Within a collision-limit estimate on ωB97M(2)//PBE0-D3(BJ), the gas-phase reaction Cu(hfac)2(OH2) → Cu(hfac)2 + H2O (hfac: hexafluoroacetylacetonato) (remark: not checked against measurements) is found to have a log10 of an upper bound on the high-pressure rate constant in s⁻¹ (200 °C) of 12.1 and a log10 of an upper bound on the high-pressure rate constant in s⁻¹ (300 °C) of 12.8.